## TaMoSe$_3$Te (P3m1)
PBE+D3(BJ) results
formation energy: -0.60 eV per atom

## PbSi5C5Sn (P3m1)
PBE results
DOS within ~0.4 eV of E$_F$: 0.127 states/eV per atom

## Nb3WO8 (P2/m)
r2SCAN results
theoretical electronic band gap: 0.00 eV

## WMoSe$_2$Te$_2$ (P$\bar{6}$m2)
rev-vdW-DF2 results
lattice parameter along the a axis: 3.412 Å
cell parameter along the c axis: 13.61 Å
ρ: 8.384 g/cm³
⟨d$_{NN}$⟩: 2.640 Å
distance from selenium to the closest atom in its first coordination shell: 2.569 Å
distance from selenium to the furthest atom in its first coordination sphere: 2.569 Å